the Ti vacancy on Si-terminated FeB-type TiSi(110), top atoms shifted to the lowest form found in the cut's own cell by PBEsol (remark: the same calculation in r2SCAN missed its lab check on pure metals' adatoms; a lower path may exist; uses lower magnetic states in which it wasn't relaxed; this form of the face wouldn't be stable in equilibrium) → energy barrier to migration parallel to [001] 2.87 eV, Ea of diffusion ∥ [001], formation energy included, stoichiometric crystal at 300 °C 3.67 eV, migration barrier perpendicular to [001] 3.30 eV, diffusion activation energy Q = E_f + Em across [001], stoichiometric crystal at 300 °C 4.11 eV
reaction 15 Ni2Si(s) + Ni(iPr-amd)2(g) → Ni31Si12(s) + Si3N4(s) + 15/2 C(s) + 17/2 CH4(g), iPr-amd: N,N'-diisopropylacetamidinate by RPBE//rev-vdW-DF2 (remark: this method missed its lab check, putting depositions too far uphill) → electronic energy of reaction -8.46 eV, thermodynamic driving force as ΔG of reaction at 200 °C, each gas at 1 bar -13.56 eV, thermodynamic driving force as ΔG of reaction at 300 °C, each gas at 1 bar -14.46 eV, thermodynamic driving force as ΔG of reaction at 400 °C, each gas at 1 bar -15.34 eV
NiSi (Pnma, No. 62), Pt_{Ni} by r²SCAN + defect scattering theory (remark: not checked against measurements) → Tr(Δρ0)/(3c) (c → 0) 1.91 μΩ cm per at.%, a-axis residual resistivity per atomic percent in the dilute limit 1.87 μΩ cm per at.%, residual resistivity increase per at.% of defects along [010], dilute limit 1.43 μΩ cm per at.%, out-of-plane (c-axis) residual resistivity per at.%, dilute limit 2.42 μΩ cm per at.%
the reaction NH2CH2CH2N* → NHCH2CH2N* + H* on Al/Ni-terminated NiAl(110) by harmonic transition-state theory on r²SCAN+rVV10//rev-vdW-DF2 (remark: the same calculation in rev-vdW-DF2 missed its lab check on barriers) → log₁₀ of the forward rate constant kf (s⁻¹) at 200 °C 3.4, log₁₀ of the forward rate constant kf (s⁻¹) at 300 °C 5.1, log₁₀ of the forward rate constant kf (s⁻¹) at 400 °C 6.3, log10 of the site-normalized backward rate constant in s⁻¹ at unit coverages, 300 °C 3.8
alpha-quartz SiO2 (P3221, No. 154), Si_{i}, charge +3, spin 1/2, about C1 symmetry, nucleus: Si with 3 O at 1.58 to 1.78 Å and 1 Si at 2.61 Å, part of the defect and with the most spin by PBEsol on HSE06 geometries (remark: this charge is never the stable one) → net spin within the atom's Voronoi cell 0.592 electrons
gas-phase reaction AlH2 → AlH + H by CCSD(T)//PBE0-D3(BJ) (remark: not checked against measurements) → bond dissociation enthalpy, ΔH_298 200.2 kJ mol⁻¹
cuprite (Cu2O), Mn_{Cu}, with the pure elements as reservoirs by r²SCAN with HSE06 band edges (remark: not checked against measurements) → formation energy ΔEf with the Fermi level at the center of the bandgap -1.00 eV, equilibrium charge state for a mid-gap Fermi level 1 e
pair of neutral C and Cs atoms in vacuum, lowest electronic state found, classical scattering by the repulsive part of the potential, by centre-of-mass energy by scalar-relativistic MP2 (remark: not checked against measurements) → momentum-transport cross section for collisions at 100 eV 3.15 Å², momentum-transport cross section for collisions at 300 eV 1.76 Å², momentum-transport cross section for collisions at 1000 eV 0.815 Å², momentum-transport cross section for collisions at 3000 eV 0.351 Å²